DFT results

r2SCAN with semicore states predicts that an O atom (bonded to 4 In at 2.13 to 2.41 Å) (the lower in coupling of 2 such) in a-InZnO (In:Zn = 2:1) (defect-free, quenched sample 7) (remark: such values missed their lab check; a learned potential made the glass) has a ¹⁷O C_Q of 1.14 MHz.